DFT (r2SCAN) gives Pd3Se (Cmcm) a volume per atom of 16.7 Å3/atom. a learned potential, on slabs that it relaxed and DFT didn't gives hexagonal Sr4Mg3Ga5 (P6_3/mmc) (face: (0 0 1)) a Wulff-averaged surface energy from slabs optimized by a machine learning interatomic potential without DFT relaxation of 0.76 J m⁻², a surface area share of the dominant form in the equilibrium morphology (slabs relaxed by ML potential, not DFT) of 24 %, an equilibrium crystal shape (ECS) flatness (slabs relaxed by ML potential, not DFT) of 1.02, an elongation of the Wulff polyhedron based on surface slabs relaxed by a machine-learned force field instead of DFT of 1, an ECS sphericity from MLFF-relaxed slabs without DFT relaxation of 0.98 and an area fraction of {001} facets in the Wulff shape (MLIP-relaxed slabs, no DFT relaxation) of 6.7 %. an optimally tuned hybrid with spin-orbit coupling predicts that zincblende beryllium telluride has a theoretical band-gap energy of 2.78 eV. Measurements on BeTe (F-43m) find a band gap of 2.8 eV. DFT (r2SCAN) predicts that tetragonal ThFeIr2 (P4/mmm) has a largest local moment of 3.06 μ_B, a magnetization of 0.00 T, a magnitude of the spin polarization at the Fermi level of 0.00 % and a FM stabilisation energy against the most favourable competing order of -58 meV per magnetic atom. DFT (r2SCAN) gives monoclinic Sm2Fe4Co13 (C2/m) a ρ of 8.65 g/cc, a decomposition energy (negative if stable) of 42 meV per atom and a DOS at the Fermi level of 0.68 per eV per atom. DFT (r2SCAN) gives monoclinic SrYF5 (C2/c) a ρ of 4.74 g/cc, a decomposition energy (negative if stable) of 16 meV per atom and a cohesive energy of 5.86 eV per atom. r²SCAN+U with 3 eV on V gives the (10-12) face of trigonal Mg2VO3 (P-3m1) (on: cation, u: V 3) an E_ads(CO) on a metal or metalloid ion of -0.82 eV, an E_ads(H2O) on a metal or metalloid ion of -0.69 eV and an adsorption energy difference (CO minus H2O) at a metal or metalloid cation site of -0.14 eV. hybrid DFT (HSE06) gives 4BS (tetrabasic lead sulphate) a formation energy from the elements of -1.26 eV per atom. Experimentally, it has a formation enthalpy of -1.343 eV/atom.